According to r2SCAN with a full core hole, an O atom (neighbours Ga at 1.81 Å (which has 4 O), Ga at 1.83 Å (4 O), In at 2.18 Å (6 O)) in reduced-density amorphous InGaZnO4 (ρ = 5.53 g cm⁻³) (defect-free, melt-quenched sample 5, broadened by 1 eV, energy scale aligned to the experimental peak of ZnO) (remark: not checked against measurements; a learned potential made the glass) has a X-ray absorption cross-section σ at O K-edge peak 1 of 3 of 0.87 Mb, a X-ray absorption cross-section σ at the 2nd of 3 O K-edge peaks of 1.04 Mb and an oxygen K-edge X-ray absorption cross section at peak 3 of 3 of 0.37 Mb.